Simulation summary

| Compound | Symmetry | System | Theory | Remark | Result | lab value |
|---|---|---|---|---|---|---|
| Ca$_{15}$PoS$_{14}$ | Immm | - | HSE06 hybrid DFT | - | calculated band gap with spin-orbit coupling 1.76 eV | - |
| Hf$_{5}$Ba$_{4}$KN$_{10}$ | P4/n | - | r2SCAN meta-GGA | the magnetic order is undecided | net moment 0.03 μB per atom | - |
| Ra$_{2}$As | P-3m1 | (0001)-oriented surface | r2SCAN+rVV10 | - | work function 2.74 eV | - |
| CeBi8Fe7B16O48 | P-1 | - | r2SCAN+U | - | energy of formation -2.20 eV per atom | - |
| Sr3PbN | Pm-3m | (111) surface | r2SCAN meta-GGA | - | surface energy 0.69 J/m² | - |
| Mn$_{10}$B$_{4}$AsP | I422 | - | r2SCAN meta-GGA | - | density 7.07 g/cm³; energy above competing phases 46 meV/atom; cohesive energy 4.32 eV/atom; states at Fermi level 0.54 per eV per atom | - |
| ThCr2Si2-type Ir$_{2}$LuSi$_{2}$ | I4/mmm | (001)-oriented surface | r2SCAN meta-GGA | - | surface energy 1.73 J/m² | - |
| ZrTaSi2PS | P4/nmm | - | r2SCAN meta-GGA | - | net moment 0.00 μB per atom | - |
| AuCu$_{3}$I$_{4}$ | P-43m | (211)-oriented surface | r2SCAN+rVV10 | perhaps lowered by a distortion | surface energy 0.20 J/m² | - |
| SnCa$_{2}$GeTe$_{4}$ | R-3m | (01-18)-oriented surface | r2SCAN meta-GGA | - | ionization potential 4.50 eV | - |
| Al$_{2}$CdSiP$_{4}$ | Pc | (110)-oriented surface | r2SCAN+rVV10 | - | surface energy 0.93 J/m² | - |
| Mo$_{2}$VLiS$_{6}$ | P6$_{3}$/mcm | - | HSE06 hybrid DFT | - | calculated band gap 1.46 eV | - |
| Tc$_{2}$W$_{7}$Si | P4/mmm | - | r2SCAN meta-GGA | - | volume 15.2 Å³ per atom | - |
| TaTi$_{2}$HfC$_{3}$N | R3m | (01-18)-oriented surface | r2SCAN meta-GGA | - | adsorption energy of whole NH3 in r2SCAN -1.00 eV | - |
| Nb$_{2}$Sn$_{2}$O$_{7}$ | Cc | - | SCAN | - | volume 14.0 Å³ per atom | - |
| MgGa3Te4 | P-3m1 | - | r2SCAN meta-GGA | - | net moment 0.00 μB per atom | - |
| InPb$_{2}$Te$_{2}$Br | P2$_{1}$/m | (100)-oriented surface | r2SCAN+rVV10 | - | surface energy 0.23 J/m² | - |
| MoZr$_{4}$Ge$_{3}$ | I4/mcm | - | r2SCAN meta-GGA | - | volume 18.5 Å³ per atom | - |
| Na3Al2V3O12 | Ia-3d | - | r2SCAN+U | - | energy of formation -2.65 eV per atom | - |
| Zr20Co6As21 | P-3m1 | - | r2SCAN meta-GGA | - | energy of formation -1.10 eV per atom | - |
| Ga$_{2}$Nd$_{2}$SrO$_{7}$ | Cmcm | (311)-oriented surface | r2SCAN meta-GGA | - | surface energy 1.32 J/m² | - |
| L10 AlMn | - | - | r2SCAN meta-GGA | - | energy of formation -0.32 eV per atom | AlMn (phase not stated): formation enthalpy = -43.4 kJ/mol |
| AlGaCo | Pnma | - | r2SCAN meta-GGA | - | density 5.87 g/cm³; energy above competing phases 95 meV/atom; cohesive energy 3.98 eV/atom; states at Fermi level 0.44 per eV per atom | - |
| CO2 | Pa-3 | - | r2SCAN+rVV10 | - | lattice energy 33.3 kJ/mol | - |
| Al$_{32}$Co$_{15}$Zr$_{12}$ | R3m | - | r2SCAN meta-GGA | - | bulk modulus 136 GPa | - |
| Sr2TeS | R-3m | - | r2SCAN+rVV10 | - | shear modulus 29 GPa; Young's modulus 70 GPa | - |
| MgTe | Fm-3m | (100)-oriented surface | r2SCAN+rVV10 | - | ionization potential 5.17 eV | - |
| NbS$_{2}$I$_{2}$ | C2/m | H in an interstitial position | the study of a defect (r2SCAN+rVV10, against HSE06's band edges) | - | defect's formation energy in mid-gap, under the growth that favours it 1.67 eV | - |
| AlRhF6 | Imma | (110) surface | r2SCAN meta-GGA | - | adsorption energy of CO by the try's functional -2.60 eV; length of the adsorbed CO's bond 1.132 Å | - |
| AuAg$_{2}$Ti | P4/nmm | - | r2SCAN meta-GGA | - | volume 17.1 Å³ per atom | - |
| Ba3HfO5 | P4/ncc | - | r2SCAN meta-GGA | - | bulk modulus 36 GPa | - |
| In2AlSb3 | I-4m2 | - | r2SCAN+rVV10 | - | shear modulus 25 GPa; Young's modulus 65 GPa | - |